Calculations on C bound to the Nb vacancy in niobium nitride (P-6m2, no. 187) (C adjacent to 1 N, with N of the host shifted off the regular lattice sites) with r²SCAN (remark: not checked against measurements) yield a binding energy of interstitial C to the vacancy (positive if they attract, without zero-point energy) of 2.16 eV and a binding energy of interstitial C to the vacancy (positive if they attract, with zero-point energy) of 2.17 eV.
With PBEsol on rescaled r2SCAN geometries, we obtain for C trapped at a vacancy of Ta in Ta2N (P-31m) (C next to 5 Ta, host N displaced off the lattice sites) (remark: not checked against measurements; the lowest interstitial has a host atom off its site, which may take a high barrier to reach; in the undisturbed crystal it would dissolve less, bind to vacancies more strongly and perhaps move faster) a binding energy of interstitial C to the vacancy (positive if they attract, without zero-point energy) of 0.12 eV and a binding energy of interstitial C to the vacancy (positive if they attract, with zero-point energy from r2SCAN) of 0.13 eV.
With PBEsol on rescaled r2SCAN geometries, we obtain for C bound to the Pd vacancy in palladium silicide (P-62m, no. 189) (most stable Pd vacancy site, C with 2 Si and 2 Pd neighbors) (remark: not checked against measurements) a binding energy of interstitial C to the vacancy (positive if they attract, without zero-point energy) of 0.16 eV and a binding energy of interstitial C to the vacancy (positive if they attract, with zero-point energy from r2SCAN) of 0.16 eV.
Calculations on C bound to a monovacancy in tungsten (Pm-3n, no. 223) (lowest in energy of the symmetry-distinct W sites, C–W coordination number 6) with RPBE on rescaled r2SCAN geometries (remark: not checked against measurements) yield a binding energy of interstitial C to the vacancy (positive if they attract, without zero-point energy) of 1.70 eV and a binding energy of interstitial C to the vacancy (positive if they attract, with zero-point energy from r2SCAN) of 1.73 eV.
Calculations on C bound to the N vacancy in diniobium nitride (P-31m, no. 162) (energetically preferred N site, 6 Nb in the coordination shell of C) with PBEsol on rescaled r2SCAN geometries (remark: not checked against measurements; the lowest interstitial has a host atom off its site, which may take a high barrier to reach; in the undisturbed crystal it would dissolve less, bind to vacancies more strongly and perhaps move faster) yield a binding energy of interstitial C to the vacancy (positive if they attract, without zero-point energy) of 1.99 eV and a binding energy of interstitial C to the vacancy (positive if they attract, with zero-point energy from r2SCAN) of 1.99 eV.